Simulation summary

| crystal | symmetry | system | method | remark | result |
|---|---|---|---|---|---|
| cubic Mg6TiO8 | Fm-3m | +1.5% uniaxial strain along [001], other dimensions held | DSH | - | calculated Eg^dir 7.738 eV |
| B3N2P | C222 | at 3 GPa | PBEsol | - | V/N 7.6 Å^3/atom |
| Zn2HgAsI3 | Pm | - | r2SCAN0 | - | calculated Eg^dir 2.646 eV |
| tetragonal HfNbRh6 | P4/mmm | - | PBEsol | - | formation energy per atom -0.65 eV atom⁻¹ |
| Lu2S | P4/nmm | - | r2SCAN | - | phonon-induced electrical resistivity parallel to the basal plane at 300 K 54.61 micro-ohm cm; 300 K lattice-scattering resistivity along c 51.12 micro-ohm cm; electron-phonon coupling constant λ 0.393; conduction-electron mean free path at 300 K 4.894 nm |
| B2 PdIn | - | +2.25% uniaxial strain along [111] | PBEsol | - | V/N 17.3 Å^3/atom |
| tetragonal silver gallium sulfide | - | -3% biaxial strain in the (001) plane | PBEsol | - | strain energy 8.494 meV/atom; average of the two in-plane principal stresses (tension taken as positive) -2.206 GPa |
| monoclinic Ta3AgAu2 | C2/m | - | PBEsol | - | V/N 16.9 Å^3/atom |
| tetragonal MgZnGeSe4 | I-4 | on the lattice of ZnCdGeSe4 | r2SCAN+D3(BJ)-ATM | - | mean electronic dielectric constant ε∞ 5.644; n_avg (long-wavelength limit, mean over directions) 2.376; extraordinary minus ordinary refractive index 0.069 |
| trigonal HgBe5S3Se3 | P3m1 | - | r2SCAN | - | electron effective mass 0.54 mₑ |
| trigonal NaLiCdO2 | P3m1 | - | DD-RSH-CAM | - | calculated electronic band gap 3.46 eV |
| tetragonal Cs2GeCl5I | I4mm | +0.75% biaxial strain in the (110) plane | PBEsol | doubtful | static dielectric constant 7.8 |